C6H13N3O11P2Zn2 (P-1) was studied in r²SCAN+rVV10, where its effective electron mass at 10° to the [10−1] direction equals 33 m_e and its electron effective mass at 6° from the normal to the ac plane equals 45 m_e.
Within r2SCAN, Cu3Ta7O19 (P63/m) is found to have a m_e* (∥ ab) of 1.1 m_e and an electron effective mass along c of 0.47 m_e.
Within r²SCAN+rVV10, C14H18ClN3O4 (P-1) is found to have an electron effective mass along [100] of 11 m_e.
BaZnOSe (P63mc) was studied in r2SCAN, where its m_e* (∥ ab) equals 0.18 m_e and its electron effective mass along c equals 0.69 m_e.
Na2Ni2TeO6 (C2/m) was studied in r²SCAN+U, where its electron mass parallel to the b-axis equals 0.46 m_e, its effective mass of electrons at an angle of 2° to the crystallographic a axis equals 0.47 m_e and its electron effective mass at 2° from c* equals 0.57 m_e.
Within r2SCAN, Ag3InF6 (R-3c) is found to have a m_e* (∥ ab) of 0.46 m_e and an electron effective mass along c of 0.50 m_e.
K3PaU2As6 (C2/m) was studied in r²SCAN+rVV10, where its electron effective mass along [100] equals 11 m_e and its electron mass parallel to the b-axis equals 12 m_e.
MgCdTe2 (P3m1) was studied in r²SCAN+rVV10, where its m_e* (∥ ab) equals 0.14 m_e and its electron effective mass along c equals 0.18 m_e.
Within r2SCAN, Sr2PdO3 (Immm) is found to have an electron mass parallel to the b-axis of 0.18 m_e, an electron effective mass along [100] of 6.2 m_e and an electron effective mass along c of 13 m_e.
Within r²SCAN+U+rVV10, MgNi(OH)2Cl2 (P3m1) is found to have a m_e* (∥ ab) of 3.3 m_e.
Pb4InSb3O13 (R3m) was studied in r2SCAN, where its m_e* (∥ ab) equals 0.33 m_e and its electron effective mass along c equals 0.29 m_e.
Cs2K3TlBr6 (C2/m) was studied in r²SCAN+rVV10, where its electron mass parallel to the b-axis equals 0.46 m_e, its electron effective mass at 3° from the c axis equals 1.1 m_e and its m_n* at 3° to the bc-plane normal equals 3.5 m_e.
Within r2SCAN, K2NaGaO3 (Cmme) is found to have an electron effective mass along [100] of 0.36 m_e, an electron mass parallel to the b-axis of 0.40 m_e and an electron effective mass along c of 0.42 m_e.
AcZrSbO6 (P-31c) was studied in r2SCAN, where its m_e* (∥ ab) equals 0.51 m_e and its electron effective mass along c equals 1.4 m_e.
Within r²SCAN+rVV10, BaPdTe (P63/mmc) is found to have a m_e* (∥ ab) of 0.43 m_e and an electron effective mass along c of 1.9 m_e.
Ag2CuPS4 (I-4) was studied in r2SCAN, where its m_e* (∥ ab) equals 0.24 m_e and its electron effective mass along c equals 0.27 m_e.
Within r²SCAN+U, NiGe(BO3)2 (R-3) is found to have a m_e* (∥ ab) of 7.2 m_e and an electron effective mass along c of 6.0 m_e.
Rb2Cd3(SO4)3(OH)2·2H2O (Cmc21) was studied in r2SCAN, where its electron effective mass along c equals 0.49 m_e, its electron mass parallel to the b-axis equals 0.56 m_e and its electron effective mass along [100] equals 0.72 m_e.
Rb3ErY2S6 (C2/m) was studied in r²SCAN+rVV10, where its electron mass parallel to the b-axis equals 0.50 m_e, its electron effective mass along [100] equals 0.50 m_e and its electron effective mass perpendicular to the ab plane equals 0.67 m_e.
HgV4Cl8 (C2/m) was studied in r²SCAN+U, where its electron mass parallel to the b-axis equals 5.4 m_e, its electron effective mass at 18° from c* equals 6.8 m_e and its effective mass of electrons at an angle of 18° to the crystallographic a axis equals 25 m_e.
KMgH2F (P4/mmm) was studied in r2SCAN, where its m_e* (∥ ab) equals 0.38 m_e and its electron effective mass along c equals 0.72 m_e.
Within r2SCAN, SrCeCuSeS2 (Cmcm) is found to have an electron effective mass along [100] of 0.62 m_e, an electron mass parallel to the b-axis of 1.4 m_e and an electron effective mass along c of 1.4 m_e.
K2CdZr3S8 (R3m) was studied in r²SCAN+rVV10, where its m_e* (∥ ab) equals 0.65 m_e and its electron effective mass along c equals 12 m_e.
C7H13InO2 (P-1) was studied in r²SCAN+rVV10, where its electron effective mass at 13° from the normal to the ac plane equals 1.5 m_e, its effective electron mass at 16° to the [101] direction equals 6.2 m_e and its effective electron mass at 4° to the [10−1] direction equals 16 m_e.